First-principles data

[HSE06 on r2SCAN geometries] amorphous InGaZnO₄ generated with a cooling rate of 3 K/ps, O atom (bonded to 1 In, 1 Ga and 1 Zn; 3.81 Å from the defect) at an O vacancy holding two H (charge +2; as one H on metal and a hydroxyl; the missing O was bonded to 2 In, 1 Ga and 1 Zn; nearest metals Ga at 1.9 Å, Zn at 2.1 Å, In at 2.3 Å, In at 2.5 Å and Zn at 3.3 Å) (remark: such values missed their lab check; a learned potential made the glass): ¹⁷O NMR quadrupolar coupling parameter C_Q = -3.44 MHz